DFT results

an isolated pair of neutral Be and Te atoms (lowest electronic state found, relative to the separate atoms) was studied in scalar-relativistic PBE0 (remark: not checked against measurements), where its interatomic potential energy U(r) at r = 0.4 Å equals 850.4 eV, its interatomic potential energy U(r) at r = 0.45 Å equals 633.5 eV, its interatomic potential energy U(r) at r = 0.5 Å equals 480.8 eV, its interatomic potential energy U(r) at r = 0.6 Å equals 282.3 eV, its interatomic potential energy U(r) at r = 0.7 Å equals 169.3 eV and its interatomic potential energy U(r) at r = 0.8 Å equals 105.0 eV.
the reaction MoCp(CO)* → Mo(Cp)* + CO* on Mo(321) was studied in optB88-vdW//rev-vdW-DF2 (remark: this method puts whole depositions too far uphill), where its reaction energy with each species adsorbed separately equals 0.65 eV.
Within harmonic transition-state theory on r2SCAN+rVV10//rev-vdW-DF2, the reaction Al(CH3CH(CH2)CH3)2(CH2CHCH2)* → Al(CH3CH(CH2)CH3)2* + CH2CHCH2* on Al/Rh-terminated RhAl(110) (remark: the same calculation in rev-vdW-DF2 missed its lab check on barriers; the barrier may be far too high, as the path may not begin at the reactant's lowest pose; the path may not begin at the reactant's pose; no saddle was found on the path) is found to have a log10 of the backward rate constant in site⁻¹ s⁻¹ at 300 °C and unit coverages of 4.4 and a log10 of the reactive sticking probability at 300 °C of 0.0.
A S dopant on an O site in beta-Ga2O3 (C2/m, #12) (charge +2, on the O site with 3 Ga at 1.84 to 1.94 Å, atom: Ga with 3 O at 1.80 to 1.84 Å and 1 S at 2.25 Å, 2.2 Å from the defect) was studied in HSE06 ΔSCF on r2SCAN geometries (remark: such values missed their lab check, which had only other elements), where its Ga 2p core-level shift relative to the same site in the perfect crystal equals 0.93 eV and its Ga 2p core-level shift with respect to the site-averaged pristine bulk value equals 0.98 eV.
Within PBE0-D3(BJ)//ωB97X-D3(BJ), the gas-phase dissociative electron attachment e⁻ + Ti(NEtMe)4 → Ti(NEtMe)3 + NEtMe⁻ (remark: not checked against measurements) is found to have a thermodynamic energy threshold E_thr at 0 K of 2.76 eV.
Within r²SCAN, a P dopant on a Si site adjacent to a P dopant on a Si site in β-N4Si3 (in the q = -2 charge state) (remark: such values missed their lab check) is found to have an initial-state Si 2p core-level binding energy shift relative to the pristine crystal for an atom 3.0 Å from the defect center of -1.01 eV, an initial-state chemical shift of the Si 2p binding energy with respect to the defect-free host, averaged over 2 atoms located 3.1 Å from the center of the defect of -1.85 eV, an initial-state Si 2p core-level binding energy shift relative to the pristine crystal for an atom 3.3 Å from the defect center of -1.55 eV, an initial-state Si 2p core-level binding energy shift relative to the pristine crystal for an atom 3.5 Å from the defect center of -1.30 eV, a N 1s binding energy shift from the defect-free crystal in the initial-state approximation, for one atom 3.5 Å from the defect centre (lower value of 2 site types at this distance) of -1.24 eV and an initial-state N 1s core-level binding energy shift relative to the pristine crystal for an atom 3.5 Å from the defect center (higher value of 2 inequivalent site types at that distance) of -1.11 eV.
The etch reaction LaCl3(s) + 2 NH3(g) → LaCl3(NH3)2(g) of bulk crystalline LaCl3 (P63/m) was studied in rev-vdW-DF2//r2SCAN+rVV10 (remark: only r2SCAN+rVV10 has a lab check's verdict), where its net reaction energy per atom removed equals 1.02 eV.
the 180° domain wall on (31-40) in wurtzite ZnO (an IDB* with a kink every 3½ cells, whose step moves those kinks, at -1% biaxial strain across the polar axis) was studied in GGA-PBEsol (remark: not checked against measurements), where its γDW equals 190.8 mJ/m², its activation energy per unit area for moving the entire domain wall one step equals 72.9 mJ/m² and its polarisation difference between the two domains separated by the wall equals 179.2 μC/cm².
the electron-impact fragmentation of (CF3CO)2O gas into the anion CF3CO2⁻ and the cation CF3CO⁺ (parent molecule: trifluoroacetic anhydride) was studied in B2GP-PLYP-D3(BJ)//ωB97X-D3(BJ) (remark: not checked against measurements), where its thermodynamic energy threshold E_thr at 0 K equals 7.98 eV.
Within HSE06-D3(BJ)//r2SCAN+rVV10, the reaction Ga* + 3 F* + 2 HI(g) → Ga vacancy + GaFI2(g) + 2 HF(g) at a top Ga atom (originally bonded to 5 F) on GaF3(01-12) at its fivefold site (in-plane supercell area: 2.01 nm2) (remark: r2SCAN+rVV10 missed its lab check on which materials etch) is found to have a net reaction energy per atom removed of 2.84 eV.
Within r²SCAN, an O atom (bonded to 1 In, 1 Ga and 1 Zn at 1.82 to 2.10 Å) (the lower in coupling of 2 such) in non-crystalline InGaZnO4 (melt-quench model no. 5, without defects) (remark: such values missed their lab check; a learned potential made the glass) is found to have a ¹⁷O quadrupolar coupling constant C_Q of 5.69 MHz and an asymmetry parameter η of the electric field gradient tensor of 0.52.
Within ωB97M-V//ωB97X-D3(BJ), gaseous GeHMe (name: hydrido(methyl)germanium) is found to have a germanium 4p content of the orbital containing the added electron in the relaxed negative ion of 97 % and an excess-electron orbital RMS radius (optimised anion) of 2.1 Å.
Within r²SCAN, interstitial Na adjacent to a B dopant on a Si site in quartz (O2Si) (P3_221, #154) (charge 0, C1 symmetry, local vibrational mode: the 3rd highest of 3, in a phonon gap) (remark: its lab check passed, but had no case like this; may lie within the host's longitudinal optical band) is found to have a Δω_harm (¹¹B→¹⁰B at defect B) of 28.3 cm-1 and a Δω_harm (²⁸Si → ³⁰Si, one nearby Si) of -3.1 cm-1.
The reaction AsH2C(CH3)3(g) → AsHC(CH3)3* + H* (dissociative adsorption) at neighbouring atoms of two dimers in one row (bare Ge and bare Ge) on clean Si(001)-2×1 (2.36 nm² cell) was studied in transition-state theory on rev-vdW-DF2//r2SCAN+rVV10 (remark: r2SCAN+rVV10 missed its lab check on barriers; the path was followed in a higher electronic state), where its common logarithm of the rate constant in s⁻¹ for the adsorbed reactant to cross the barrier at 400 °C equals 8.7, its common logarithm of the rate constant in s⁻¹ for the adsorbed reactant to cross the barrier at 600 °C equals 9.7, its common logarithm of the rate constant in s⁻¹ for the adsorbed reactant to cross the barrier at 800 °C equals 10.3 and its common logarithm of the rate constant in s⁻¹ for the adsorbed reactant to cross the barrier at 1000 °C equals 10.7.
Within HSE06, an Al dopant on a Hf site in baddeleyite-type HfO2 (charge +1, spin 1, about C1 symmetry, nucleus: O with 1 Al at 1.99 Å and 3 Hf at 2.20 to 2.55 Å, 3.07 Å from the atom with the most spin) (remark: a lower, rearranged state exists) is found to have an a_iso(¹⁷O) of -7.84 MHz, a uniaxial hyperfine constant b of the oxygen-17 nucleus (A∥ = a + 2b) of -7.04 MHz, an oxygen-17 quadrupole coupling constant (QCC) of -1.99 MHz, a ηQ of 0.81, a ∫(ρ↑ − ρ↓) dV over the atom's Voronoi cell of 0.084 electrons and a spin-up minus spin-down s occupation in the atom's PAW sphere of 0.003 electrons.
A Ga atom (bonded to 4 O; 3.04 Å from the defect) at interstitial H (charge +1; as a hydroxyl; nearest metals In at 2.6 Å, Ga at 2.8 Å, In at 2.8 Å, Ga at 3.0 Å and Ga at 3.0 Å) in non-crystalline In-Ga oxide of metal composition In:Ga = 1:1 was studied in LAK on r2SCAN geometries (remark: such values missed their lab check; a learned potential made the glass), where its nuclear quadrupole coupling constant C_Q of ⁷¹Ga equals 18.4 MHz.